First-principles data

Sc4TiO4Se4 in C2/m was studied in DFT-r2SCAN, where its formation energy equals -2.74 eV/atom.

Within DFT-r2SCAN, RbIrIO6 in P312 is found to have a formation energy of -0.82 eV/atom.

Mg8Rh2In in C2/m was studied in DFT-r2SCAN, where its formation energy equals -0.22 eV/atom.

Cs2PbIBrCl2 in I4mm was studied in r²SCAN+rVV10, where its formation energy equals -1.74 eV/atom.